compound, symmetry, case, theory, remark, result
gaseous CoCp(CO)2, -, name: dicarbonyl(cyclopentadienyl)cobalt, ωB97M-V//ωB97X-D3(BJ), not checked against measurements; the double hybrid and the other functionals disagree; spin-contaminated, adiabatic electron affinity EA_ad 0.54 eV; anion vertical electron detachment energy (VEDE) 1.12 eV
reaction cyclo[C(CH2CH3)(Si)CHCHCHCH]* → (EtCp)* + Si* on Ni/Si-terminated NiSi(010) (axes b < a < c), -, -, rev-vdW-DF2, this method missed its lab check, activation energy from the adsorbed reactant 0.53 eV
bulk LaCl₃ crystal, P63/m, etch reaction LaCl3(s) + CO(g) → LaCl3(CO)(g), RPBE//r²SCAN+rVV10, only r2SCAN+rVV10 has a lab check's verdict, ΔE_rxn per atom removed (overall reaction) 1.20 eV
MoO₂F₂ + SiH₃N(CH₃)₂ → MoO₂(N(CH₃)₂)F + SiH₃F metathesis in the gas phase, -, -, transition-state theory with Eckart tunneling on PBE0-D3(BJ)//ωB97X-D3(BJ), "not checked against measurements; overstated, as the saddle lies below the reactants", "log10 k at 100 °C (high-pressure limit, k in cm³ molecule⁻¹ s⁻¹) -12.9; log10 k at 200 °C (high-pressure limit, k in cm³ molecule⁻¹ s⁻¹) -13.6; log10 k at 300 °C (high-pressure limit, k in cm³ molecule⁻¹ s⁻¹) -14.0; log10 k at 400 °C (high-pressure limit, k in cm³ molecule⁻¹ s⁻¹) -14.2"
a-InGaZnO₄ (cooling rate 3 K/ps), -, nearest metal to an H on metal at an O vacancy holding one H (charge +1), LAK ΔSCF on r²SCAN geometries, not checked against measurements; a learned potential made the glass; most sites include a lasting rearrangement of the glass, "intersite spread in the chemical shift of the Ga 2p photoelectron binding energy (1σ, restricted to the 9 sites where that atom is Ga) 0.23 eV"
an isolated pair of neutral Fe and Mo atoms, -, "lowest electronic state found, head-on collision, by centre-of-mass energy", scalar-relativistic Hartree-Fock, not checked against measurements, minimum internuclear distance at a collision energy of 10 eV 1.632 angstrom; minimum internuclear distance at a collision energy of 30 eV 1.281 angstrom; minimum internuclear distance at a collision energy of 100 eV 1.010 angstrom; minimum internuclear distance at a collision energy of 300 eV 0.798 angstrom; minimum internuclear distance at a collision energy of 1000 eV 0.598 angstrom; minimum internuclear distance at a collision energy of 3000 eV 0.4164 angstrom
amorphous form of Ga₂O₃, -, "O atom (bonded to 4 Ga at 1.89 to 2.24 Å), melt-quench model no. 4, without defects", r²SCAN with semicore states, such values missed their lab check; a learned potential made the glass, ¹⁷O quadrupole coupling constant (C_Q) 2.68 MHz
hexagonal PtZr₆Sb₂, P6̄2m, structure optimized with r2SCAN, HSE06, -, Sharvin conductance per unit area through the (0001) plane 0.728 ×10¹⁵ S/m²; Sharvin conductance per unit area through the (101̄0) plane 0.164 ×10¹⁵ S/m²; Sharvin conductance per unit area through the (112̄0) plane 0.165 ×10¹⁵ S/m²; Sharvin conductance per unit area through the (101̄1) plane 0.642 ×10¹⁵ S/m²
a 5-layer stack of MoS2 in AbA CaC AbA CaC AcA stacking, -, "sites lettered from the bottom, anions in capitals", rev-vdW-DF2 with spin-orbit coupling, not checked against measurements, calculated VBM–CBM gap 0.92 eV
cubic Nb, Im3̄m, Ca substituting for Nb at the unstable stacking fault for 1/2[11̄1] slip on (110), RPBE on r²SCAN geometries, not checked against measurements, "ΔE_seg (site adjacent to the fault plane, nearest position, negative = segregation favored) -0.510 eV"
4H-SiC, P6₃mc, "Mn-for-Si substitution, 4H polytype, charge +1, spin 1, on the hexagonal site of Si, about C3v symmetry, nucleus: C with 4 Si at 1.87 to 1.90 Å, 3.61 Å from the atom with the most spin, mean of 3 alike", r²SCAN on HSE06 geometries, may be spin-contaminated, atomic spin population (Voronoi partitioning) 0.000 electrons
the gas-phase dissociative ionization e⁻ + AlCl2(OH) → AlCl2 + OH⁺ + 2 e⁻, -, -, ωB97M-V//ωB97X-D3(BJ), not checked against measurements, thermochemical reaction threshold ΔE(0 K) 18.43 eV